First-principles data

HSE06-D3(BJ)//r²SCAN+rVV10 gives the reaction O-H* + Ru(EtCp)(dmpd) → O-Ru(EtCp)* + Hdmpd (Ru(EtCp)(dmpd) = (2,4-dimethylpentadienyl)(ethylcyclopentadienyl)ruthenium) at a full inhibitor layer of bis(dimethylamino)dimethylsilane (bound by SiMe2(NMe2)2 + H* → SiC4H12N* + C2H7N; 0.7 per nm²) on SiOCH, modeled as methylated amorphous SiO$_2$ with 2.8 Si-CH$_3$ and 1.4 OH per nm² (supercell area of 1.45 nm²) (remark: not checked against measurements; one patch of a glass that a learned potential made; the slab may have a lower form; the top may be a constrained point on the way into the layer) a transition-state energy (relative to the separated reactants) of 1.17 eV and a shift of the transition-state energy by the inhibitor (inhibited less uninhibited surface, each at its best site) of 0.83 eV.
r²SCAN with semicore states gives a Ga atom (bonded to 4 O at 1.81 to 1.93 Å) in amorphous phase of In-Ga-Zn-O with 3:1:1 cation stoichiometry (no defects, quench #3) (remark: such values missed their lab check; a learned potential made the glass) a quadrupole coupling C_Q of ⁷¹Ga of -23.7 MHz.
HSE predicts that a near-interface O vacancy in a-Al$_2$O$_3$/β-Ga$_2$O$_3$($\bar{2}$01) (1.4 Å into the amorphous Al2O3 from interface 1, total charge 0, reaction: the O vacancy + H2 → 2 H on its cations) (remark: one path at one site in one model; not checked against measurements) has an energy of the final state relative to the neutral site alone and H2 in the gas of -0.60 eV.
harmonic transition-state theory on optB88-vdW//rev-vdW-DF2 predicts that the splitting of Al(C$_2$H$_5$)I* into AlI* and C$_2$H$_5$* on the Al$_3$Ta(110) surface with aluminum as the outermost layer (remark: the same calculation in rev-vdW-DF2 missed its lab check on barriers; the saddle has no imaginary mode on a rigid slab) has a log10 of the forward rate constant in s⁻¹ (200 °C) of 3.7, a log10 of the forward rate constant in s⁻¹ (300 °C) of 5.2 and a log10 of the forward rate constant in s⁻¹ (400 °C) of 6.2.
HSE06-D3(BJ)//r²SCAN+rVV10 predicts that a full inhibitor layer of aniline (bound by aniline + OH* → C6H6N* + H2O) on OH-terminated a-MoO$_3$ (4.1 OH/nm²) as a model for molybdenum native oxide (supercell area 1.46 nm², surface density 2.7 molecules per nm²) (remark: r2SCAN+rVV10 missed its lab check on layers' densities and losses; one patch of a glass that a learned potential made; this layer may not form) has a mean reaction energy per molecule of -0.07 eV and a reaction energy of putting back the most weakly held molecule of -0.12 eV.
r²SCAN predicts that an O atom (bonded to 1 In, 1 Ga and 1 Zn at 1.82 to 2.09 Å) in amorphous phase of In-Ga-Zn-O with 2:2:1 cation stoichiometry (no defects, quench #8) (remark: such values missed their lab check; a learned potential made the glass) has a quadrupole coupling C_Q of ¹⁷O of 6.09 MHz and a field-gradient asymmetry η of 0.72.
GGA-PBEsol gives wurtzite AlN with Mg on 8.33% of the cation sites and Ti on 8.33% of the cation sites ((0001) film at -2% biaxial strain, one quasi-random Al40Mg4Ti4N48 cell) (remark: the same calculation in r2SCAN+rVV10 missed its lab check) an electromechanical coupling kt² of 6.0 %.
LDA on rescaled PBEsol geometries gives the {100}-microfaceted close-packed step (A step) on the (111) surface of CoSi$_2$ (CaF2-type, no reconstruction, vicinal (113) with 5.4 Å wide terraces ending in a complete Si-Co-Si trilayer, step one trilayer high, lowest-energy edge (PBEsol, mid-range μ), minimum edge CN = 5 on Si, +1 Si per period vs. bulk plus terraces) (remark: such dipoles came out smaller than the few measured ones) a step dipole moment per period (positive if it lowers the work function) of 0.256 D.
rev-vdW-DF2 predicts that CH$_2$CHCHCO_ads on ruthenium (0001) (remark: this method missed its lab check on binding energies) has a harmonic free energy of adsorption at 10 Pa (200 °C) of -1.86 eV, a harmonic free energy of adsorption at 10 Pa (300 °C) of -1.56 eV and a harmonic free energy of adsorption at 10 Pa (400 °C) of -1.25 eV.
r²SCAN gives an O atom (bonded to 2 In and 1 Ga at 1.80 to 2.23 Å) in amorphous phase of In-Ga-Zn-O with 4:1:1 cation stoichiometry (no defects, quench #1) (remark: such values missed their lab check; a learned potential made the glass) a quadrupole coupling C_Q of ¹⁷O of 4.61 MHz and a field-gradient asymmetry η of 0.86.
HSE06 ΔSCF on r²SCAN geometries predicts that a Cd-for-Hf substitution in monoclinic HfO$_2$ (charge -2, atom: O with 2 Hf at 1.97 to 2.05 Å and 1 Cd at 2.19 Å, 2.2 Å from the defect) (remark: such values missed their lab check) has a core-level O 1s binding-energy shift (relative to the same site in the perfect crystal) of -1.01 eV and a core-level O 1s binding-energy shift (relative to the mean over O's sites in the perfect crystal) of -1.27 eV.
r²SCAN + Landauer transport gives the CsCl-type RuAl(110) / 4 atomic planes of hcp Ru(0001) / CsCl-type RuAl(110) junction (listed from the bottom up, matched at 5:10:5 surface cells, strained by up to 3.2%, close-packed rows parallel) (remark: this method missed its lab check on sharp joins of pure metals; an idealized interface; it has moments that may be an artifact) a specific resistance of 2.09 fΩ m², a mean electron reflection probability of 74.0 % and a Landauer conductance per area of 0.3545 ×10¹⁵ S/m².
r²SCAN-D4//ωB97X-D3(BJ) gives I⁺ fragment ion production via e⁻ + SiHFBrI → SiHFBr + I⁺ + 2e⁻ in the gas phase (remark: not checked against measurements) a thermochemical threshold energy at 0 K of 13.50 eV.
rev-vdW-DF2 predicts that O$_2$* dissociation to 2 O* on PF$_3$/Ir(111) at a coverage of 2.9 PF$_3$/nm² (A = 1.03 nm²) (remark: not checked against measurements) has a reaction energy (each species adsorbed separately) of -2.25 eV.
r²SCAN gives an O atom (neighbours Ga at 1.81 Å (which has 4 O), In at 2.06 Å (4 O), In at 2.15 Å (6 O); 3.75 Å from the defect) at interstitial H (charge -1; as H on metal; nearest metals In at 1.9 Å, In at 2.2 Å, Ga at 2.6 Å, Ga at 2.6 Å and Zn at 2.8 Å) in InGaZnO$_4$ in the amorphous state (remark: such values missed their lab check; a learned potential made the glass; usually not the lowest form at this charge) a quadrupole coupling C_Q of ¹⁷O of 4.25 MHz and a field-gradient asymmetry η of 0.38.
PBE0-D3(BJ)//ωB97X-D3(BJ) gives dissociative electron attachment to gas-phase SF$_4$Cl yielding SF$_4$⁻ + Cl (remark: not checked against measurements) a thermochemical threshold energy at 0 K of -1.25 eV.